monoclinic Cu₃AgBi₂O₆ (space group P2₁/c, monoclinic); SevenNet-0 (machine-learned potential) (remark: doubtful: the cell and its end members may not have kept one structure); energy of mixing from Ag2BiO3 and Cu2BiO3 in the Pc structure: -2.985 meV/atom
CuAg3Bi2O6 (space group Pc); r2SCAN (remark: doubtful: the cell and its end members may not have kept one structure); energy of mixing from Ag2BiO3 and Cu2BiO3 in the Pc structure: 10.65 meV/atom